DFT results

| Compound | Symmetry | Functional | RI (long-wavelength limit) | ion-clamped dielectric constant | Real refractive index (589 nm) | Optical birefringence (λ → ∞) | Δn(589 nm) | Abbe number Vd |
|---|---|---|---|---|---|---|---|---|
| K2MgS2 | Ibam | r2SCAN+rVV10 shifted to the HSE06 gap | 1.84 | 3.40 | 1.90 | 0.028 | 0.033 | 22 |